With r²SCAN+rVV10, we obtain for PtSe4 (P21/c) a mean Pt on-site force constant of 250 N/m and a mean Se on-site force constant of 133 N/m.
With r²SCAN, we obtain for TlPdF$_{3}$ (Pm-3m) a mean Tl on-site force constant of 22 N/m, a mean Pd on-site force constant of 245 N/m and a mean F on-site force constant of 74 N/m.
With r²SCAN+rVV10, we obtain for C$_{4}$H$_{12}$N$_{2}$NiO$_{6}$S$_{2}$ (P2$_{1}$/c) a mean N on-site force constant of 794 N/m, a mean H on-site force constant of 245 N/m, a mean Ni on-site force constant of 199 N/m, a mean C on-site force constant of 802 N/m, a mean O on-site force constant of 359 N/m and a mean S on-site force constant of 1163 N/m.
With r²SCAN, we obtain for LaCoSi$_{3}$ (I4mm) a mean La on-site force constant of 147 N/m, a mean Co on-site force constant of 200 N/m and a mean Si on-site force constant of 125 N/m.
With r²SCAN+U, we obtain for ZnMnFe$_{4}$O$_{8}$ (F-43m) a mean Zn on-site force constant of 152 N/m, a mean Mn on-site force constant of 185 N/m, a mean Fe on-site force constant of 242 N/m and a mean O on-site force constant of 194 N/m.
Calculations on fluorite-type mercuric fluoride with r²SCAN yield a mean Hg on-site force constant of 121 N/m and a mean F on-site force constant of 69 N/m.
Calculations on ZnBeTe$_{2}$ (Pmn2$_{1}$) with r²SCAN+rVV10 yield a mean Zn on-site force constant of 99 N/m, a mean Be on-site force constant of 93 N/m and a mean Te on-site force constant of 134 N/m.
Calculations on ScAuGe (P63mc) with r²SCAN yield a mean Sc on-site force constant of 99 N/m, a mean Au on-site force constant of 107 N/m and a mean Ge on-site force constant of 137 N/m.
Calculations on C$_{6}$H$_{7}$NS (Pc) with r²SCAN+rVV10 yield a mean C on-site force constant of 759 N/m, a mean H on-site force constant of 219 N/m, a mean N on-site force constant of 857 N/m and a mean S on-site force constant of 186 N/m.
Calculations on Sm3Cu3Sb4 (I-43d) with r²SCAN yield a mean Sm on-site force constant of 97 N/m, a mean Cu on-site force constant of 87 N/m and a mean Sb on-site force constant of 116 N/m.
Calculations on K2NaCuF6 (Fm-3m) with r²SCAN yield a mean K on-site force constant of 33 N/m, a mean Na on-site force constant of 85 N/m, a mean Cu on-site force constant of 428 N/m and a mean F on-site force constant of 106 N/m.
Calculations on Cu$_{2}$SiSe$_{2}$S (Cmc2$_{1}$) with r²SCAN yield a mean Cu on-site force constant of 67 N/m, a mean Si on-site force constant of 222 N/m, a mean Se on-site force constant of 159 N/m and a mean S on-site force constant of 155 N/m.
Calculations on Co2Mn3O8 (Pmn21) with r²SCAN+U yield a mean Co on-site force constant of 187 N/m, a mean Mn on-site force constant of 470 N/m and a mean O on-site force constant of 244 N/m.
With r²SCAN+rVV10, we obtain for MnPS3 (P-31m) a mean Mn on-site force constant of 68 N/m, a mean P on-site force constant of 379 N/m and a mean S on-site force constant of 152 N/m.
Calculations on CaMn$_{2}$O$_{4}$ (Pbcm) with r²SCAN+U yield a mean Ca on-site force constant of 151 N/m, a mean Mn on-site force constant of 311 N/m and a mean O on-site force constant of 194 N/m.
Calculations on InAlP$_{2}$ (I-42d) with r²SCAN yield a mean In on-site force constant of 146 N/m, a mean Al on-site force constant of 175 N/m and a mean P on-site force constant of 182 N/m.
With r²SCAN, we obtain for AgCrTiS4 (I212121) a mean Ag on-site force constant of 78 N/m, a mean Cr on-site force constant of 162 N/m, a mean Ti on-site force constant of 114 N/m and a mean S on-site force constant of 139 N/m.
With r²SCAN+U, we obtain for cobalt carbonate (CoCO$_{3}$) (Pnma) a mean Co on-site force constant of 163 N/m, a mean C on-site force constant of 890 N/m and a mean O on-site force constant of 405 N/m.
With r²SCAN, we obtain for BaFeN2 (Cmce) a mean Ba on-site force constant of 80 N/m, a mean Fe on-site force constant of 372 N/m and a mean N on-site force constant of 188 N/m.
With r²SCAN+rVV10, we obtain for Ba$_{2}$FeSbS$_{5}$ (Pnma) a mean Ba on-site force constant of 63 N/m, a mean Fe on-site force constant of 206 N/m, a mean Sb on-site force constant of 135 N/m and a mean S on-site force constant of 101 N/m.
With r²SCAN, we obtain for dinickel boride (Ni$_{2}$B) (I4/mcm) a mean Ni on-site force constant of 199 N/m and a mean B on-site force constant of 143 N/m.
With r²SCAN+U, we obtain for Na$_{6}$MnO$_{4}$ (P6$_{3}$mc) a mean Na on-site force constant of 62 N/m, a mean Mn on-site force constant of 199 N/m and a mean O on-site force constant of 107 N/m.
Calculations on La$_{2}$Cu$_{2}$O$_{2}$SeS (P4mm) with r²SCAN yield a mean La on-site force constant of 186 N/m, a mean Cu on-site force constant of 34 N/m, a mean O on-site force constant of 145 N/m, a mean Se on-site force constant of 97 N/m and a mean S on-site force constant of 96 N/m.
Calculations on K2ReI6 (P21/c) with r²SCAN+rVV10 yield a mean K on-site force constant of 20 N/m, a mean Re on-site force constant of 177 N/m and a mean I on-site force constant of 62 N/m.
With r²SCAN+rVV10, we obtain for Cu$_{2}$Al$_{2}$Te$_{3}$S (C2) a mean Cu on-site force constant of 65 N/m, a mean Al on-site force constant of 149 N/m, a mean Te on-site force constant of 139 N/m and a mean S on-site force constant of 152 N/m.
With r²SCAN, we obtain for LiHgPS4 (I-4) a mean Li on-site force constant of 45 N/m, a mean Hg on-site force constant of 67 N/m, a mean P on-site force constant of 364 N/m and a mean S on-site force constant of 150 N/m.
Calculations on YAG (Y3Al5O12) (Ia-3d) with r²SCAN yield a mean Y on-site force constant of 252 N/m, a mean Al on-site force constant of 388 N/m and a mean O on-site force constant of 254 N/m.
Calculations on K$_{2}$CdAu$_{4}$S$_{4}$ (Ibam) with r²SCAN yield a mean K on-site force constant of 24 N/m, a mean Cd on-site force constant of 77 N/m, a mean Au on-site force constant of 120 N/m and a mean S on-site force constant of 150 N/m.
Calculations on BiCuP2Se6 (R-3) with r²SCAN+rVV10 yield a mean Bi on-site force constant of 94 N/m, a mean Cu on-site force constant of 69 N/m, a mean P on-site force constant of 271 N/m and a mean Se on-site force constant of 118 N/m.
With r²SCAN+rVV10, we obtain for HgCdTe2 (Pmn21) a mean Hg on-site force constant of 62 N/m, a mean Cd on-site force constant of 76 N/m and a mean Te on-site force constant of 103 N/m.
With r²SCAN, we obtain for NaH$_{2}$PO$_{4}$·2H$_{2}$O (P2$_{1}$2$_{1}$2$_{1}$) a mean Na on-site force constant of 55 N/m, a mean H on-site force constant of 243 N/m, a mean P on-site force constant of 1055 N/m and a mean O on-site force constant of 453 N/m.
With r²SCAN+rVV10, we obtain for gold monosulfide (AuS) (C2/m) a mean Au on-site force constant of 182 N/m and a mean S on-site force constant of 177 N/m.